Computed values

tetragonal Ga2Pt4Sr in P4_2/mnm; r2SCAN; Pt 5d PDOS per atom integrated over occupied states: 9.0; band center ε_5d − E_F of occupied Pt states: -3.28 eV; Ga 4s PDOS per atom integrated over occupied states: 1.3; band center ε_4s − E_F of occupied Ga states: -7.15 eV; Ga 4p PDOS per atom integrated over occupied states: 2.3; band center ε_4p − E_F of occupied Ga states: -3.77 eV
rhombohedral Cu3LaTe3 in R-3; r2SCAN+rVV10; ⟨q_Bader⟩(La): 1.63 e; ⟨q_Bader⟩(Cu): 0.21 e; ⟨q_Bader⟩(Te): -0.75 e